DFT results

Formula; System; Theory; Remark; Result
MoO2I adsorbed on Mo(321); -; optB88-vdW//rev-vdW-DF2; "the same calculation in rev-vdW-DF2 missed its lab check; some starts fell apart, so it may be short-lived"; "adsorption energy E_ads (negative = bound) -6.77 eV; formation energy ΔE_f with respect to solid molybdenum and gaseous HI, H2O and H2 -5.33 eV"
MoO2Cl2 adsorbed on amorphous HfO2 with 6.7 OH per nm²; coverage 0.84 per nm², intact; RPA@PBEsol//r²SCAN+rVV10; "not checked against measurements; one small patch, and a learned potential made the glass"; adsorption energy (negative if bound) -1.60 eV
MeOH adsorbed on amorphous SiO2 with 4.1 OH per nm²; coverage 0.69 per nm², intact; RPA+rSE@PBEsol//r²SCAN+rVV10; "the same calculation in CCSD(T)-corrected RPA+rSE missed its lab check; one small patch, and a learned potential made the glass; the surface is metastable, as it has a lower form"; adsorption energy (negative if bound) -0.86 eV
N2H4/α-Al2O3(0001) (clean surface); coverage 0.73 per nm², intact; HSE06-D3//r²SCAN+rVV10; -; adsorption energy (negative if bound) -2.02 eV
EtOH adsorbed on fluorinated β-Ga2O3(010), with 2.9 terminal F and 8.7 bridging F per nm²; coverage 0.73 per nm², intact; RPBE-D3//r²SCAN+rVV10; "not checked against measurements; the surface is metastable, as it has a lower form"; adsorption energy (negative if bound) -1.47 eV
BCl3(ads) on Ir(111); -; r²SCAN+rVV10//rev-vdW-DF2; the same calculation in rev-vdW-DF2 missed its lab check; "adsorption energy E_ads (negative = bound) -1.58 eV; E_f [HCl(g)/BH3(g)/H2(g) reference] -3.99 eV"
AlMe2Cl adsorbate on pristine Ru(0001); coverage 0.99 per nm², intact; rev-vdW-DF2; "the same calculation in r2SCAN+rVV10 missed its lab check; counts from the monomer, though the vapour can be largely dimers; at best metastable, as a reacted form is lower in r2SCAN+rVV10"; adsorption energy (negative if bound) -1.87 eV
CoCp(CO)2 adsorbed on Si(100)-(2×1), with one OH and one H on each dimer, and every OH on the same side of the row; coverage 0.85 per nm², intact; HSE06-D3//r²SCAN+rVV10; not checked against measurements; adsorption energy (negative if bound) -0.60 eV
atomic Cl on NH2/NH-covered β-Si3N4(0001) (6.0 and 6.0 per square nanometre, respectively); coverage 0.67 per nm²; RPBE-D3//r²SCAN+rVV10; "not checked against measurements; a self-trapped state could be lower; the gap nearly closes, so it's sensitive to the cell and method"; "adsorption energy (negative if bound) -1.62 eV; adsorption energy E_ads, with ½ E(Cl2) as the adsorbate reference -0.33 eV"
GaCl3 adsorbed on bare Rh(111); coverage 1.01 per nm², intact; rev-vdW-DF2; "the same calculation in r2SCAN+rVV10 missed its lab check; counts from the monomer, though the vapour can be largely dimers; at best metastable, as a reacted form is lower in r2SCAN+rVV10"; adsorption energy (negative if bound) -2.42 eV